With MACE-MPA-0 (machine-learned potential), we obtain for FeCu2Pt [P4/mmm, #123] (remark: doubtful: the cell and its end members may not have kept one structure) a mixing energy relative to Fe3Pt and Cu3Pt in the Pm-3m structure of 75.81 meV/atom.

With r²SCAN, we obtain for Li2Pd3Zn [P4/mmm] (remark: without LO-TO splitting) a highest phonon wavenumber at q = 0 (without LO–TO splitting) of 438 cm⁻¹.

Calculations on La2GeTiO6 [R-3, #148] with HSE12s yield a theoretical Eg of 2.43 eV.

With HSE06, we obtain for ZrTiSi2 [Amm2, #38] (remark: doubtful: it includes the strain energy of another functional's geometry) a ΔE relative to Pmn21 of 29.66 meV/atom.